PdAu4Al [Amm2, #38], cadmium replacing palladium, substituted fraction x = 1/6 by r²SCAN-L → N(E) within ~0.4 eV of EF 0.339 states/eV per atom
Sr3CaHf4O12 [Pm] by HSE → computed widest gap in the density of states around EF 5.912 eV, computed highest occupied to lowest unoccupied eigenvalue gap 5.912 eV
ordered Si0.5Ge0.5C [Pmn2_1, #31] by r²SCAN → cell volume per atom 12 Å³ per atom
Mn2ZnO6(11-20) surface [P-31m, #162], d_slab = 9.6 Å by vdW-DF-cx → N(E) within ~0.2 eV of EF 0.370 states/eV per atom, spin polarization near the Fermi level 99.87 %, highest spin moment of any atom 2.326 μB
MnGaGe [I4/mmm, #139], neutral manganese self-interstitial, 30 atoms per supercell, pure elements as reference by MACE-MPA-0 (machine-learned potential) → formation energy 0.6 eV
ordered PtNiGe1.25Si0.75 [Cm, #8] by DFT-LDA → N(E) within ~0.4 eV of EF 0.329 states/eV per atom
ScGa2Al3N6 [P3m1], neutral Ga-on-Al antisite (site 1 of 3), 36-atom cell, from the pure elements by HSE (remark: doubtful: it includes the strain energy of another functional's geometry) → formation energy 1.8 eV
CuAlGe(110) surface [F-43m, #216], d_slab = 4.1 Å by GGA-PBEsol → surface energy 1.1 J m⁻²
LaRhPdIn2(100) surface [P4/nmm, #129], d_slab = 6.8 Å by r²SCAN → N(E) within ~0.2 eV of EF 0.600 states/eV per atom
SnSi4C3Ge2 [Imm2, #44], 2D sheet, 2 ML by rev-vdW-DF2 (remark: doubtful) → E_vac − EF 5.0 eV
Zr2Sn3S3Se7 [Cm, #8], neutral fluorine interstitial defect, 30 atoms per supercell, pure elements as reference by r²SCAN (remark: doubtful: it includes the strain energy of another functional's geometry) → formation energy -2.5 eV
Sc2AgGa(110) surface [P4/mmm, #123], d_slab = 11.7 Å by r²SCAN → surface energy 1.3 J m⁻²
Sr2AuCu(100) surface [P2_1/m, #11], d_slab = 11.5 Å by SOGGA → E_vac − EF 2.9 eV
Pt2AgB(100) surface [P2_1/m, #11], d_slab = 11.2 Å by GGA-PBEsol → surface energy 1.7 J m⁻²
TiMoC [I4_1md, #109] by r²SCAN+SOC → cell volume per atom 13 Å³ per atom
CdHg5STe5 [Cm, #8], neutral hydrogen interstitial defect, 36 atoms per supercell, pure elements as reference by r²SCAN (remark: doubtful) → formation energy 0.6 eV